We ran rev-vdW-DF2 on the reaction Co(CO)3(NO)(g) → Co(s) + C(s) + 2 CO2(g) + 1/2 N2(g) (remark: this method missed its lab check, putting depositions too far uphill) and found that its reaction energy from total electronic energies is -2.81 eV, its Gibbs free energy change at 200 °C for gaseous reactants and products each at 1 bar is -3.46 eV, its Gibbs free energy change at 300 °C for gaseous reactants and products each at 1 bar is -3.59 eV and its Gibbs free energy change at 400 °C for gaseous reactants and products each at 1 bar is -3.72 eV.

We ran r²SCAN on a Zn atom (bonded to 4 O; 3.43 Å from the defect) at interstitial H (charge -1; as H on metal; nearest metals Ga at 1.6 Å, Zn at 2.1 Å, Ga at 3.2 Å, Zn at 3.4 Å and In at 3.7 Å) in low-density non-crystalline InGaZnO$_4$ (mass density 4.75 g/cm³) (remark: such values missed their lab check; a learned potential made the glass; usually not the lowest form at this charge; the sign means little, as η is near 1) and found that its C_Q(⁶⁷Zn) is 19.5 MHz and its quadrupolar asymmetry is 0.92.

When rutile-type TiO$_2$ ((100) film strained 50% of the way to the lattice of RuO2, space group Pnn2, the ideal rutile cell's axes, single domain at 0 K and fixed strain) is calculated with r2SCAN+rVV10 with PBEsol's Born charges and ε∞ (remark: this method missed its lab check; functionals disagree on how polar it is; the cell is polar, so this may be a frozen ferroelectric's response; undoped rutile TiO2 comes out much too soft), the out-of-plane dielectric constant between fields of ±1 MV/cm is 305, the field-induced polarization perpendicular to the film at 1 MV/cm is 26.91 μC cm⁻² and the out-of-plane energy storage density at 1 MV/cm is 11.64 J/cm³.

We ran transition-state theory on rev-vdW-DF2//r2SCAN+rVV10 on the reaction HfCpCl3 → Hf(C5H5)Cl2* + Cl* (HfCpCl3 = trichloro(cyclopentadienyl)hafnium) on bare C54-TiSi2(001) (1.57 nm² cell, gas at 10 Pa) (remark: this method missed its lab check on sticking probabilities; an upper limit; includes a rearrangement of the surface; no saddle was found; other bonds change too; the slab has a lower form) and found that its log10 of net reaction events per site per second at 150 °C, disregarding competing reactions is 4.1, its log10 of net reaction events per site per second at 250 °C, disregarding competing reactions is 4.1, its log10 of net reaction events per site per second at 350 °C, disregarding competing reactions is 4.1 and its log10 of net reaction events per site per second at 450 °C, disregarding competing reactions is 4.0.